Crystal; Symmetry; Method; Remark; Heat of formation [eV per atom]; lab value
cubic Sn2Ir; Fm-3m, No. 225; mBEEF; -; -0.4; -
trigonal Cu2NaKSe2; P-3m1, No. 164; r²SCAN; -; -0.8; -
tetragonal AuPd2Ca3; P4/mmm, No. 123; vdW-DF; doubtful: it includes the strain energy of another functional's geometry; -0.8; -
MgCd3At8; I-42m; LDA; -; -0.7; -
monoclinic SnHfTa2Se8; C2/m, No. 12; r²SCAN; doubtful: it includes the strain energy of another functional's geometry; -0.9; -
monoclinic Bi4SSeTe4; Pm, No. 6; BEEF-vdW; -; -0.3; -
orthorhombic Ga2Ni3Fe3; Fmmm, No. 69; r²SCAN; -; -0.2; -
monoclinic Ti4La4SiGeO18; Cm, No. 8; optB88-vdW; doubtful: it includes the strain energy of another functional's geometry; -3.4; -
trigonal ZrCd2N2; P-3m1, No. 164; r²SCAN; -; -0.7; -
tetragonal In2Pd3W; P4/mmm, No. 123; PBEsol; -; -0.2; -
Nb4V2CN5; P3m1; PBEsol; -; -1.1; -
In3GaAlP5; Cm; vdW-DF3-opt2; doubtful: it includes the strain energy of another functional's geometry; -0.3; -
rhombohedral ordered InP0.875As0.125; R3m, No. 160; r2SCAN+D4; doubtful: it includes the strain energy of another functional's geometry; -0.4; -
monoclinic Al2Ga2N3As; Cm, No. 8; LDA; -; -0.7; -
Mg3WAs3; Cmcm; PET-MAD-S 1.6 (machine-learned potential); -; -0.1; -
rhombohedral Al3InSb3As; R3m, No. 160; PBEsol; -; -0.1; -
MgIn2SiO6; R-3; HSE06; doubtful: it includes the strain energy of another functional's geometry; -2.1; -
LaPd2Si; R-3m; PET-OMAD-S (machine-learned potential); -; -0.9; -
B2 iron monosilicide; -; PBEsol; -; -0.6; FeSi (P213): formation enthalpy -76.9 kJ/mol, or -0.399 eV/atom (298 K)
orthorhombic YSeI; Pmmn, No. 59; r2SCAN+D3(BJ); -; -2.1; -
orthorhombic Mo2TaN3; Amm2, No. 38; HSE06; -; -0.6; -
tetragonal AgZrHf2; P4/mmm, No. 123; LDA; -; -0.1; -
SrCaPdGa; Amm2; PET-OMat-S (machine-learned potential); -; -0.6; -
orthorhombic NiPtAl4; Cmmm, No. 65; LDA; doubtful: it includes the strain energy of another functional's geometry; -0.5; -
pseudocubic Si3P4; P-43m, No. 215; r²SCAN; -; -0.1; -
monoclinic AuRbClF2; C2/m, No. 12; PBEsol; -; -1.5; -
Ti3MoIr2; Cmmm; BLYP; doubtful: it includes the strain energy of another functional's geometry; -0.8; -
InGa3As4; Pmm2; WC; doubtful: it includes the strain energy of another functional's geometry; -0.3; -
tetragonal Zn2PtY3; P4/mmm, No. 123; HSE06; -; -0.7; -
orthorhombic Ga4NP2Bi; Pmm2, No. 25; r2SCAN+rVV10; doubtful: it includes the strain energy of another functional's geometry; -0.1; -
monoclinic AlGaCaSe2S2; P21, No. 4; r²SCAN; -; -1.3; -
TiAuAl2; P4/mmm; MACE-MPA-0 (machine-learned potential); -; -0.5; -